Calculated properties

compound; system; functional; remark; result
Al(CH3)2Cl2 adsorbed on Al-terminated Al3Ti(110); -; rev-vdW-DF2; -; "adsorbate net charge from Bader charge analysis -0.94 e; adsorption-induced work function change at a coverage of one adsorbate per 1.4 nm² 0.23 eV; maximum harmonic vibrational wavenumber of the adsorbate 3014 cm^-1"
α-cristobalite SiO2(101) (4.9 single silanols per nm²) with adsorbed IF5; undissociated, 0.61 molecules/nm²; r²SCAN+rVV10; -; "Q_Bader(adsorbate), net -0.03 e; adsorption-induced change in vacuum level, ΔE_vac 0.28 eV"
Co(tmeda)Cl adsorbed on Co/Si-terminated CoSi(100); tmeda: tetramethylethylenediamine; rev-vdW-DF2; -; "adsorbate net charge from Bader charge analysis -0.40 e; adsorption-induced work function change at a coverage of one adsorbate per 1.56 nm² -1.09 eV; maximum harmonic vibrational wavenumber of the adsorbate 3071 cm^-1"
CCH2OH(ads) on Ru(0001); -; rev-vdW-DF2; -; "adsorbate net charge from Bader charge analysis -0.47 e; adsorption-induced work function change at a coverage of one adsorbate per 1.02 nm² -0.57 eV; maximum harmonic vibrational wavenumber of the adsorbate 3511 cm^-1"
CO adsorbed on the clean NiAl(110) surface; undissociated, 1.08 molecules/nm²; r²SCAN+rVV10; -; "Q_Bader(adsorbate), net -0.26 e; change in work function on adsorption (ΔΦ) 0.08 eV"
CCCC on Si-terminated TaSi2(10-12); -; rev-vdW-DF2; -; "adsorbate net charge from Bader charge analysis -4.44 e; adsorption-induced work function change at a coverage of one adsorbate per 1.53 nm² -0.01 eV; maximum harmonic vibrational wavenumber of the adsorbate 1176 cm^-1"
SiH3 adsorbed on bare Co(0001); coverage 1.19 per nm², intact; r²SCAN+rVV10; -; "Q_Bader(adsorbate), net -0.06 e; change in work function on adsorption (ΔΦ) -0.39 eV; absolute net spin population of the adsorbate from Hirshfeld analysis 0.06 μB"
NO adsorbed on a free sheet of graphene; coverage 0.77 per nm², intact; r²SCAN+rVV10; -; "Q_Bader(adsorbate), net -0.03 e; change in work function on adsorption (ΔΦ) 0.05 eV; absolute net spin population of the adsorbate from Hirshfeld analysis 0.99 μB"
H2O2 on a hydroxylated hexagonal La2O3(0001) slab with 10.0 surface OH per nm²; undissociated, 0.83 molecules/nm²; r²SCAN+rVV10; "one of several forms of this termination; the surface is metastable, as it has a lower form"; "Q_Bader(adsorbate), net -0.09 e; adsorption-induced change in vacuum level, ΔE_vac 0.42 eV"
tBuNH2 adsorbed on Si(100)-(2×1), with one OH and one H on each dimer, and every OH on the same side of the row; undissociated, 0.85 molecules/nm²; r²SCAN+rVV10; -; "Q_Bader(adsorbate), net 0.09 e; adsorption-induced change in vacuum level, ΔE_vac -0.22 eV"
TiF4 adsorbed on hydroxylated monoclinic ZrO2(-111), with 4.5 bridging OH per nm²; coverage 0.75 per nm², intact; r²SCAN+rVV10; a bond of the surface opens; "Q_Bader(adsorbate), net -0.29 e; adsorption-induced change in vacuum level, ΔE_vac 0.78 eV"
CO on Mo(110) bearing a (2×1) half layer of O at threefold sites; undissociated, 0.89 molecules/nm²; r²SCAN+rVV10; -; "Q_Bader(adsorbate), net -0.43 e; change in work function on adsorption (ΔΦ) 0.23 eV"
CH2NH2(ads) on W(110); -; rev-vdW-DF2; -; "adsorbate net charge from Bader charge analysis -0.42 e; adsorption-induced work function change at a coverage of one adsorbate per 1.14 nm² -0.79 eV; maximum harmonic vibrational wavenumber of the adsorbate 3395 cm^-1"
Hf(OtBu)4 adsorbed on hydroxylated α-Al2O3(0001), with 15.3 bridging OH per nm²; undissociated, 0.73 molecules/nm²; r²SCAN+rVV10; -; "Q_Bader(adsorbate), net 0.00 e; adsorption-induced change in vacuum level, ΔE_vac -0.09 eV"
TiCl4 adsorbed on amorphous Ta2O5 with 4.7 OH per nm²; coverage 0.79 per nm², intact; r²SCAN+rVV10; "distant slab atoms move, so it may depend on the cell's size; one small patch, and a learned potential made the glass; the surface is metastable, as it has a lower form"; "Q_Bader(adsorbate), net -0.13 e; adsorption-induced change in vacuum level, ΔE_vac 1.27 eV"
N2O/Si0.5Ge0.5(100) with OH bonded to the dimer Si and H bonded to the dimer Ge, alternating from side to side along the row; undissociated, 0.82 molecules/nm²; r²SCAN+rVV10; "one random arrangement of the alloy; at best metastable, as a reacted form is lower in r2SCAN+rVV10"; "Q_Bader(adsorbate), net -0.02 e; adsorption-induced change in vacuum level, ΔE_vac 0.09 eV"
CH3CH(CH3)O* on Si-terminated TiSi2(021) (C49 phase, cell with a < c < b); -; rev-vdW-DF2; -; "adsorbate net charge from Bader charge analysis -0.81 e; adsorption-induced work function change at a coverage of one adsorbate per 1.36 nm² -0.57 eV; maximum harmonic vibrational wavenumber of the adsorbate 3022 cm^-1"
CH2CHN(CH2)CH2 adsorbed on Si-terminated NiSi2(111); -; rev-vdW-DF2; -; "adsorbate net charge from Bader charge analysis -1.18 e; adsorption-induced work function change at a coverage of one adsorbate per 1.15 nm² -0.94 eV; maximum harmonic vibrational wavenumber of the adsorbate 3069 cm^-1"
ScI2 adsorbed on Al/Sc-terminated Al3Sc(111); -; rev-vdW-DF2; -; "adsorbate net charge from Bader charge analysis 0.05 e; adsorption-induced work function change at a coverage of one adsorbate per 1.16 nm² -0.02 eV; maximum harmonic vibrational wavenumber of the adsorbate 229 cm^-1"
SiH3Cl on Si-terminated tetragonal MoSi2(112) with 12.1 preadsorbed O atoms per nm²; in-plane cell area 1.24 nm²; rev-vdW-DF2; "the surface itself rearranges; the layer has a lower arrangement that the search missed; may include a further rebuilding of the surface"; "adsorbate net charge from Bader charge analysis 0.09 e; ΔΦ_ads -0.86 eV; maximum harmonic vibrational wavenumber of the adsorbate 2248 cm^-1"
PO on Al-terminated Al3Ta(110); -; rev-vdW-DF2; -; "adsorbate net charge from Bader charge analysis -1.73 e; adsorption-induced work function change at a coverage of one adsorbate per 1.4 nm² 0.43 eV; maximum harmonic vibrational wavenumber of the adsorbate 691 cm^-1"
CH2CHC(O)CHCCHC(ads) on Ni(111); -; rev-vdW-DF2; -; "adsorbate net charge from Bader charge analysis -1.32 e; adsorption-induced work function change at a coverage of one adsorbate per 0.85 nm² -0.69 eV; maximum harmonic vibrational wavenumber of the adsorbate 3042 cm^-1"
H2S adsorbed on bare β-Si3N4(10-10); coverage 0.76 per nm², intact; r²SCAN+rVV10; -; "Q_Bader(adsorbate), net 0.10 e; adsorption-induced change in vacuum level, ΔE_vac -1.11 eV"
AlCl3 adsorbed on bare Cu(100); coverage 0.99 per nm², intact; r²SCAN+rVV10; -; "Q_Bader(adsorbate), net -0.21 e; change in work function on adsorption (ΔΦ) 0.61 eV"